Crystal  Symmetry  Case  Method  Remark  Result
ordered Si₀.₇₅Ge₀.₂₅S  Cm  -  vdW-DF3-opt2  -  heat of formation -0.5 eV per atom
TaFeIrZn  F-43m  -  MACE-MPA-0 (machine-learned potential)  -  min. optical phonon freq. at Γ (imag. as negative) 148.3 cm⁻¹
InGaAlN3  P3m1  -  GGA-PBEsol  -  bulk elastic modulus 168 GPa
Pt5GaP  P4/mmm  -4.5% uniaxial strain along [110], other dimensions held  r2SCAN meta-GGA  -  avg. NN distance rNN 2.465 angstrom; shortest Pt–X distance (X in the first shell) 2.395 angstrom; longest Pt–neighbour distance in the first coordination sphere 2.771 angstrom
Pb3Ge4  R-3m  -  PET-OMAD-S (machine-learned potential)  without LO-TO splitting  highest optical phonon frequency at Γ 238 cm⁻¹
Pb₇Sn₃  C2/m  biaxially strained by +2% in the (001) plane  DFT-LDA  -  volume per atom 29 A^3/atom
NbZn₂Ga  P4/mmm  -1.5% strain applied along the [100] axis  r2SCAN meta-GGA  -  volume per atom 15 A^3/atom
Cd4SSe3  R-3m  -  PET-OMat-S (machine-learned potential)  -  heat of formation -0.5 eV per atom
GaAl₂N₂P  P3m1  -1.5% strain applied along the [112̄0] axis  r2SCAN meta-GGA  -  volume per atom 14 A^3/atom
CdHfZn  I4mm  -  GGA-PBEsol  -  bulk elastic modulus 100 GPa
OsCuAl  P4/nmm  -  r2SCAN meta-GGA  -  min. optical phonon freq. at Γ (imag. as negative) 85.89 cm⁻¹
HgBe₃S₂Se₂  Pmm2  biaxially strained by -1.6% in the (001) plane  HISS  -  theoretical direct band gap 2.760 eV
MnSi2  I4/mcm  -  GGA-PBEsol  -  min. optical phonon freq. at Γ (imag. as negative) 128.9 cm⁻¹
bismuth antimonate  I4₁/a  -  DFT-LDA  doubtful: the cell is unstable against strain in DFT  c11 202.5 GPa; c12 157.5 GPa; c13 84.00 GPa; c33 174.7 GPa; c44 25.69 GPa
ZnAlInO4  Imma  -  r²SCAN+D4  -  electron effective mass 0.28 m_0
BaAuZnIn  R3m  -  HSE06 hybrid DFT  doubtful: it includes the strain energy of another functional's geometry  heat of formation -0.4 eV per atom
ordered Pt₅Si₀.₅Ge₀.₅  P1̄  -  MACE-MPA-0 (machine-learned potential)  -  min. optical phonon freq. at Γ (imag. as negative) 38.60 cm⁻¹
Ag6As2O6SeS  R3  -  r2SCAN meta-GGA  -  heat of formation -0.4 eV per atom
Hf2Cr3Mn  R-3m  +2.4% uniaxial strain along [11-20]  HSE06 hybrid DFT  -  volume per atom 14 A^3/atom
Ba₂RhVO₆  Fm3̄m  -  PBE0-1/3  -  theoretical electronic band gap 3.4 eV
CdSnSe₂  P4/mmm  -  GGA-PBEsol  -  bulk elastic modulus 63 GPa
RuRh3Al4  P4/mmm  -  PET-OMAD-S (machine-learned potential)  -  min. optical phonon freq. at Γ (imag. as negative) 95.17 cm⁻¹
Pt2CuLi  Fm-3m  -  BEEF-vdW  without LO-TO splitting  highest optical phonon frequency at Γ 407 cm⁻¹
Ca3Cd2  Immm  -  HSE06 hybrid DFT  -  heat of formation -0.2 eV per atom
RbK2TlBr4  P2/m  +3.6% biaxial strain in the (001) plane, other dimensions held  MACE-MPA-0 (machine-learned potential)  -  energy relative to the unstrained structure 8.002 meV atom⁻¹; mean in-plane normal stress in the tension-positive convention 0.873 GPa
ordered Cd₀.₅Zn₀.₅S₀.₂₅Te₀.₅Se₀.₂₅  Pm  -  PET-OMAD-S (machine-learned potential)  -  min. optical phonon freq. at Γ (imag. as negative) 30.78 cm⁻¹
Ti₂Co₃Al  R3̄m  -  AM05  -  DOS within ~0.2 eV of EF 0.924 states/eV per atom
YTeH  C2/m  -  TASK  doubtful  harmonic average of the effective mass of holes over crystal directions 1.370 m_0
W₂RuAl  Cmmm  -  SOGGA11  doubtful  average Fermi velocity 3.735 10⁵ m/s
YRuGa  P6̄m2  -  PBEsol+DMFT  -  largest screened d-shell local moment in the paramagnetic phase 0.095 μB; largest instantaneous d-shell moment m_inst 1.493 μB; quasiparticle mass enhancement 1.090
MnFe₂Al₃  Cmmm  -  r2SCAN meta-GGA  -  volume per atom 13 A^3/atom
Pb₅CdS₅Se  P3m1  +1% strain applied along the [0001] axis  DFT-LDA  -  volume per atom 24 A^3/atom